DFT results

At the DFT-r2SCAN level, Ba2Zn3 [Immm] shows an optical reflectivity R at 450 nm of 43 %, an optical reflectivity R at 550 nm of 57 %, an optical reflectivity R at 633 nm of 61 % and an optical reflectivity R at 650 nm of 61 %.
According to DFT-r2SCAN, Co3NiB4 [Pm] has an elastic shear modulus of 151 GPa, a modulus of elasticity of 390 GPa, a ν of 0.29, a ρ_calc of 7.56 g/cm3, an inverse volume compressibility of 311 GPa and an elastic anisotropy (universal index) of 0.31.
At the r2SCAN+rVV10 level, C10H12N2O5S [P2_1] shows an effective mass of holes in the b direction of 1.2 m0 and a hole mass 4° off the a-axis of 25 m0.
According to r2SCAN+U, NaCr(SO4)2 [P-3] has an average electron effective mass of 36.00 m0.
At the DFT-r2SCAN level, Ce2Ni2Sn [Immm] shows an optical dielectric constant (real part, 633 nm) of 0.86 and an ε_2 at 633 nm of 21.
At the r2SCAN+rVV10 level, (C4H8N10)Cl2·2H2O [P-1] shows a mean Bader basin volume V_Bader of C of 6.4 Å^3, a mean Bader basin volume V_Bader of H of 2.7 Å^3, a mean Bader basin volume V_Bader of O of 19.0 Å^3, a mean Bader basin volume V_Bader of N of 13.0 Å^3 and a mean Bader basin volume V_Bader of Cl of 31.5 Å^3.
At the DFT-r2SCAN level, Sc6IrZn3 [P2_1/m] shows a partial DOS of Sc 3d states at E_F per eV and Sc atom of 0.80, a partial DOS of Ir 5d states at E_F per eV and Ir atom of 0.12 and a partial DOS of Zn 3d states at E_F per eV and Zn atom of 0.019.
According to r2SCAN+U shifted to the HSE06 gap, NaCoPaO4 [Imma] has a direct optical absorption onset E_onset at 1 μm⁻¹ of 4.56 eV, a computed absorption onset energy minus bandgap of 0.14 eV, a direct optical absorption onset E_onset at 10 μm⁻¹ of 4.98 eV, a direct absorption coefficient at 589 nm of 0.00 per μm and a maximum theoretical PV efficiency for a 0.5-micrometer-thick absorber (direct absorption only) of 0.0 %.
According to r2SCAN+rVV10, SrLaTe2 [R-3m] has an average net Bader charge per Sr atom of 1.42 e, an average net Bader charge per La atom of 1.56 e and an average net Bader charge per Te atom of -1.49 e.
According to DFT-r2SCAN, Li2Pt2Zn3Al [P-4m2] has a reflectance trough wavelength of 390 nm and a reflectivity at the dip of 32 %.
According to r2SCAN+U, PuO(PO4) [Pnma] has a size of the spin moment per plutonium atom with spin-orbit interaction included of 2.51 μ_B.
At the DFT-r2SCAN level, La3Pd7Ge4 [C2/m] shows a resistivity–mean free path product along the worst axis of 35.9 ×10⁻¹⁶ Ω m².